[PBEsol + Boltzmann transport with a constant mean free path] Cu3Mg2Si [P63/mmc, hexagonal], crystal structure from r2SCAN (remark: not checked against measurements): transverse orbital magnetoresistance Δρ/ρ (averaged over three axes, with field times mean free path at 100 T nm) = 2.0 %, transverse orbital magnetoresistance Δρ/ρ (averaged over three axes, with field times mean free path at 1000 T nm) = 49 %, longitudinal orbital magnetoresistance Δρ/ρ (averaged over three axes, with field times mean free path at 100 T nm) = 0.76 %, longitudinal orbital magnetoresistance Δρ/ρ (averaged over three axes, with field times mean free path at 1000 T nm) = 19 %
[PBEsol + Boltzmann transport with a constant mean free path] D024 Pt3Ti [P63/mmc, hexagonal], crystal structure from r2SCAN (remark: not checked against measurements): transverse orbital magnetoresistance Δρ/ρ (averaged over three axes, with field times mean free path at 100 T nm) = 4.1 %, transverse orbital magnetoresistance Δρ/ρ (averaged over three axes, with field times mean free path at 1000 T nm) = 120 %, longitudinal orbital magnetoresistance Δρ/ρ (averaged over three axes, with field times mean free path at 100 T nm) = 0.83 %, longitudinal orbital magnetoresistance Δρ/ρ (averaged over three axes, with field times mean free path at 1000 T nm) = 11 %
[r2SCAN + Boltzmann transport with a constant mean free path] Pd2Si3Y3 [Cmcm, orthorhombic], r2SCAN-relaxed structure, a < b < c (remark: not checked against measurements): transverse orbital magnetoresistance Δρ/ρ (averaged over three axes, with field times mean free path at 100 T nm) = 1.5 %, transverse orbital magnetoresistance Δρ/ρ (averaged over three axes, with field times mean free path at 1000 T nm) = 34 %, longitudinal orbital magnetoresistance Δρ/ρ (averaged over three axes, with field times mean free path at 100 T nm) = 0.61 %, longitudinal orbital magnetoresistance Δρ/ρ (averaged over three axes, with field times mean free path at 1000 T nm) = 11 %
[r2SCAN + Boltzmann transport with a constant mean free path] EuGe2-type Ge2Sr, crystal structure from r2SCAN (remark: not checked against measurements): transverse orbital magnetoresistance Δρ/ρ (averaged over three axes, with field times mean free path at 100 T nm) = 3.3 %, transverse orbital magnetoresistance Δρ/ρ (averaged over three axes, with field times mean free path at 1000 T nm) = 160 %, longitudinal orbital magnetoresistance Δρ/ρ (averaged over three axes, with field times mean free path at 100 T nm) = 1.5 %, longitudinal orbital magnetoresistance Δρ/ρ (averaged over three axes, with field times mean free path at 1000 T nm) = 39 %